First-principles data

m-zirconium(IV) oxide, Mg–N complex (MgZr–NO), charge +2, spin 1/2, on the O site with 3 Zr at a mean 2.09 Å, about C1 symmetry, nucleus: Mg with 4 O at 1.94 to 2.03 Å and 1 N at 2.03 Å, part of the defect, 2.03 Å from the atom with the most spin; HSE06 (remark: the isotropic part lacks core polarization); smallest-magnitude principal value of the ²⁵Mg hyperfine tensor: -10.2 MHz; intermediate-magnitude principal value of the ²⁵Mg hyperfine tensor: -10.2 MHz; ²⁵Mg principal hyperfine coupling constant of largest magnitude: -14.7 MHz
solution-phase reaction SiF3(SiF3) + H2O → SiHF3 + SiF3(OH) (solvent: water), undissociated solutes at 1 mol L⁻¹ in pure water, no explicit solvent molecules; PBE0-D3(BJ)/SMD//B3LYP-D4 (remark: checked against only a few measurements); G(products) − G(reactants) at 25 °C: -138.2 kJ mol⁻¹
hafnium zirconate in Pc, monoclinic, La–N complex (LaZr–NO), orthorhombic (polar), (001) planes occupied alternately by Hf and Zr, defect charge 0, O site with CN = 3, C1 local symmetry; PBEsol at r²SCAN's lattice; bond length r(N–O) in the defect centre: 1.515 Å
gas-phase dissociative ionization e⁻ + La(iPr-fmd)3 → La(iPr-fmd)2 + iPr-fmd⁺ (rearranged) + 2 e⁻, iPr-fmd: N,N'-diisopropylformamidinato; B2GP-PLYP-D3(BJ)//ωB97X-D3(BJ) (remark: not checked against measurements); thermochemical onset at 0 K: 10.75 eV
first transition state in the aqueous cleavage of the Si-H bond of SiH2(NH2)-H (a cluster model of hydrogen-rich nitride or polysilazane) by water, 3 further explicit waters, in pure water, associative path; at this point: Si-O forms and 4 H transfers; B3LYP-D4/C-PCM; Si–H_LG distance (LG: leaving group): 1.472 Å; modulus of the imaginary frequency ωi: 860 cm⁻¹; d(Si–O) of the forming bond: 2.087 Å; ∠(incoming group···central atom–leaving group): 83 deg
single Ge adatom on bare CoSi2(111), ending in a Si-Co-Si trilayer; transition-state theory on rev-vdW-DF2 with r²SCAN+rVV10's prefactor (remark: the same calculation in r2SCAN+rVV10 missed its lab check on barriers); Γ_hop per path in the easiest direction at 25 °C: 240 s⁻¹; Γ_hop per path in the easiest direction at 100 °C: 25000 s⁻¹; Γ_hop per path in the easiest direction at 250 °C: 4.9e+06 s⁻¹; Γ_hop per path in the easiest direction at 400 °C: 9.1e+07 s⁻¹
Si(100)-(2×1) with coadsorbed NH2 and H (one pair per dimer, all NH2 along one edge of the dimer row), band of the scissor of NH2 bonded to Si (4 modes per cell) at the reacting site before the step N-H* + HfCl4 → N-HfCl3* + HCl, 1.2 nm² surface cell; rev-vdW-DF2 (remark: not checked against measurements); per-cell infrared absorption intensity for light polarized normal to the surface: 33 km/mol
α-cristobalite SiO2(101) with 4.9 single silanols per nm², Ga atom (in a molecule with no bond to the surface; bonded to C) of intact adsorbed GaMe, coverage 0.61 per nm²; HSE06 ΔSCF on r²SCAN+rVV10 geometries (remark: not checked against measurements; at best metastable, as a reacted form is lower); core-level Ga 2p3/2 binding-energy shift (relative to Ga bonded to C in gaseous GaMe): -1.59 eV
cubic yttrium sesquioxide, Ca–N complex (CaY–NO), charge -1, spin 1/2, on the Y site with 6 O at a mean 2.28 Å, about C1 symmetry, nucleus: O with 3 Y at 2.23 to 2.29 Å and 1 Ca at 2.31 Å, 3.03 Å from the atom with the most spin; HSE06; PAW-sphere p spin population of the atom: 0.013 electrons
Ru-doped Σ7 (321)[-111] symmetric tilt grain boundary of fcc Cu, substitutional at Cu site, 4.18 solute atoms/nm²; PBEsol + Landauer transport (remark: the same calculation in r2SCAN missed its lab check on pure metals' clean boundaries; what a magnetic solute adds depends strongly on the functional; the functionals differ on the solute's moment; may not be converged; its magnetic state is unsure); impurity-induced excess boundary resistance (resistance × area): 0.594 fΩ m²; area-specific resistance: 0.749 fΩ m²; 1 − T̄ (T̄ = mean electron transmission probability): 46.2 %; area-normalized Landauer conductance: 0.6164 ×10¹⁵ S/m²
amorphous AlN network, reaction Al-N + CH3OH → Al-OCH3 + H-N of one molecule with one Al-N bond, at one 1.9 Å bond picked for a low transition state, with the attacked Al bonded to 4 N, and the leaving N to 5 Al at angles of 85°, 96°, 104° and 133° to the bond; PBE0-D3(BJ) on r²SCAN+rVV10 geometries (remark: the same calculation in r2SCAN+rVV10 missed its lab check on reaction energies; a learned potential made the glass; other bonds change too; the search is unsure in glasses with a metal; the attacked bond doesn't fully break); E(product) − E(empty glass) − E(free molecule): 2.28 eV
MoO2Br2 + SiHCl → MoO2(SiHBrCl)Br (insertion, gas phase); PW6B95-D3(BJ)//ωB97X-D3(BJ) (remark: the same calculation in ωB97M-V missed its lab check on activation energies); singlet TS enthalpy at 298 K with respect to the isolated reactants (step 2 of 2): -154.3 kJ mol⁻¹
zinc-blende GaAs in F-43m, interstitial Ti, net spin 2 μB at charge +2 and 3 μB at charge +1; DD-r²SCAN; mass-weighted atomic displacement between the relaxed +2 and +1 charge states: 1.66 amu^½ Å; max. atomic displacement, +2/+1: 0.10 Å
luzonite Ga3AlAs4 in P-43m, cubic, substitutional Ta on the Al site (TaAl), ordered alloy, at the chemical-potential limit that minimizes the defect formation energy, μ_Ta = -0.51 eV and μ_Al = -0.49 eV referenced to the elements; r²SCAN with HSE06 band edges (remark: not checked against measurements); defect formation energy at the valence band maximum (q = +2): 1.65 eV; defect formation energy at the valence band maximum (q = +1): 1.95 eV; defect formation energy at the valence band maximum (q = 0): 2.62 eV; defect formation energy at the valence band maximum (q = -1): 4.54 eV; defect formation energy at the valence band maximum (q = -2): 6.79 eV; formation energy ΔEf with the Fermi level at the center of the bandgap: 2.62 eV
Al in place of Ta in the a-Ta2O5 stack between TiN(001) electrodes, with an added 5.2 O/nm², interface 1, 2.8 Å from the electrode's outermost plane, site bonded to 1 N and 6 O, 8.6×10¹³ /cm²; PBEsol (remark: one site in one model); number of electrons the electrode gains from the defect, from Bader analysis: -0.64; aluminum Bader charge: 2.54 e
Cl substituting for Sc at the metastable form of the coincidence interface of Al3Sc(111) with N-terminated wurtzite AlN(000-1), one solute atom per 1.16 nm², matched at 4:13 surface cells, rotated by 13.9°, AlN strained by 3.2% and 3.2%; RPBE (remark: not checked against measurements; an idealized interface, with no sites tried inside the AlN; the clean interface may be only metastable; the solute relaxes over 1 Å off that site); E_seg at the most stable segregation site, relative to a substitutional site in bulk Al3Sc (negative if bound): -3.08 eV